Formula	Space group	System	Theory	Remark	Result
AgInMo2O8	I-4	-	GGA-PBE	-	formation energy -1.6 eV per atom
RuW2NbO8	Cmmm	-	DFT-LDA	doubtful	density of states within about 0.4 eV of the Fermi level 0.315 states/eV per atom
YSc4N5	Immm	-2% (100) biaxial strain	PET-MAD-S 1.6 (machine-learned potential)	-	energy relative to the unstrained cell 13.54 meV/atom; mean in-plane stress, positive in tension -9.396 GPa
RbAu3BrICl2	P4/mmm	-	PET-OMat-S (machine-learned potential)	doubtful: it relaxed to a cell whose proportions differ from the given one's by over 8%	bulk modulus 17 GPa